First-principles data

When ClFe2O4P in Fddd, orthorhombic is calculated with r2SCAN+U, the calculated min. direct gap is 2.45 eV.
We ran r2SCAN+rVV10 on Na2O8TiV2 in C2/m, monoclinic and found that its ρ_calc is 3.55 g/cm3, its signed distance to the hull of all other phases (positive above) is 124 meV per atom and its cohesive energy E_c is 5.66 eV atom⁻¹.
When PbThF6 in Pmc21 is calculated with r2SCAN+rVV10, the ρ_calc is 8.41 g/cm3 and the cohesive energy E_c is 5.64 eV atom⁻¹.
We ran r²SCAN on NaLi2ScBi2 in P-3m1 and found that its shear modulus is 30 GPa and its Young's modulus is 71 GPa.
We ran HSE on TiSnF8 in Pc and found that its calculated min. direct gap is 6.54 eV.
When BaO3Te in P21/m, monoclinic is calculated with r2SCAN+rVV10, the ρ_calc is 5.67 g/cm3, the signed distance to the hull of all other phases (positive above) is -23 meV per atom and the cohesive energy E_c is 4.81 eV atom⁻¹.
When SbTeTh in P4/nmm, tetragonal is calculated with r²SCAN, the V/N is 30 Å3/atom.
When Bi2K in P63/mmc, hexagonal is calculated with GGA-PBE, the heat of formation is -0.3 eV atom⁻¹.
When BLi in P63/mmc, hexagonal is calculated with r²SCAN, the bulk modulus K is 72 GPa. When it is measured, the bulk modulus is 48 GPa.
When Na3(OH)2Br in P21/m is calculated with GGA-PBE, the signed distance to the hull of all other phases (positive above) is 19 meV per atom.
We ran PBEsol+DMFT at 600 K with a fixed double counting on AsCrTi in P4/nmm, tetragonal (double counting: fixed, kelvin: 600) and found that its magnetic-ion contribution to the states at the poorer edge of the DMFT gap (0 if there is no gap or a wide band sets it) is 0.0 %.
When CaCsSb in P4/nmm, tetragonal (start: HSE06) is calculated with derived from G0W0@HSE06, the band gap increase from HSE06 to G0W0 is 0.50 eV.
We ran HSEsol on ordered Au2Te0.3S0.7 in P1, triclinic and found that its net magnetization is 0.0 μB per atom.
We ran r²SCAN on Co17Hf2 in R-3m, rhombohedral and found that its V/N is 12 Å3/atom.
We ran HSE on Na2MgI4 in I-4 and found that its calculated min. direct gap is 4.72 eV.
When AlC2LiSi in P3m1, trigonal is calculated with r²SCAN, the V/N is 11 Å3/atom.